Calculated properties

Q: What does rev-vdW-DF2 give for the band of the Si-O stretch of OH bonded to Si (mixed with the motion of the slab's own bonds; bend of OH bonded to Si; the higher in wavenumber of 2 such; 2 modes per cell) at the reacting site before the step O-H* + O-SiMe2(NMe2)* → (O)2SiMe2* + HNMe2 (earlier: SiMe2(NMe2)2 binds at O-H and loses NMe2 as HNMe2) on OH-terminated amorphous SiO2 (4.1 OH nm⁻²) (cell area 1.5 nm²) (remark: not checked against measurements; one small patch, and a learned potential made the glass)?
A: The IR intensity per cell with the field normal to the surface is 120 km/mol.

Task: estimate the DFT (PBEsol) result for the band of the symmetric Si-H stretch of SiH2 bonded to Cl and Si (one mode per cell) at the reacting site after the step SiH2Cl2(g) → SiH2Cl* + Cl* (at an adatom and the nearest rest atom (bare Si and bare Si)) on clean Si(111)-2×2 with adatoms (cell area 1.5 nm²) (remark: not checked against measurements; the product may have lower forms; rough, from few k-points).
Answer: in-plane infrared intensity I_x + I_y per cell 49 km/mol